Calculated properties

Formula	Symmetry	Theory	Result
Sc2Co	I4/mcm	revPBE+D3	spin moment of Sc 0.00 μB; spin moment of Co 0.00 μB
MgZn2-type Fe2Sc	-	r2SCAN+rVV10	spin moment of Sc 0.72 μB; spin moment of Fe 2.46 μB
hcp Sc	P63/mmc	r²SCAN	spin moment of Sc 0.45 μB
ScCo2	Fd-3m	revPBE	spin moment of Sc 0.28 μB; spin moment of Co 1.22 μB